tetragonal ordered Ga<sub>0.2</sub>Al<sub>0.8</sub>As<sub>0.4</sub>Sb<sub>0.6</sub> (I-4m2, #119) (biaxially strained by -0.5% in the (001) plane) was studied in hybrid DFT (HSE06), where its lattice constant a equals 4.203 Å, its lattice constant c equals 30.00 Å, its density equals 4.340 g/cm³, its mean distance to the nearest neighbour equals 2.569 Å, its shortest distance from As to its first shell of neighbours equals 2.500 Å and its longest distance from As to its first shell of neighbours equals 2.509 Å.
orthorhombic Zn<sub>3</sub>STe<sub>2</sub> (C222, #21) (P2-type ordering) was studied in DFT (PBEsol), where its energy relative to the C222 order equals -0.050 meV/atom.
Tl2NiCl5 (I4mm) was studied in DFT (r2SCAN), where its formation energy equals -0.99 eV per atom.
rhombohedral Be<sub>2</sub>Zn<sub>3</sub>S<sub>3</sub>Te<sub>2</sub> (R3m, #160) (+5.4% shear deformation between [0001] and [1-100]) was studied in DFT (r2SCAN), where its electron effective mass equals 0.24 electron masses.
Within DD-RSH-CAM, Ga2SSeTe (Cm) is found to have a computed smallest direct gap of 1.791 eV.
Within MACE-MPA-0 (machine-learned potential), KZn4As3 (P4/mmm) is found to have a formation energy of -0.29 eV per atom.
Within OFR2, CsCl-type IrAl (uniaxial strain ε = -0.75% along [001]) (remark: doubtful) is found to have a mean Fermi velocity of 4.046 10⁵ m/s.
rhombohedral LiSbSe<sub>2</sub> (R-3m, #166) (constrained to the InSbSe<sub>2</sub> lattice) was studied in DFT (PBEsol), where its bulk modulus equals 19 GPa.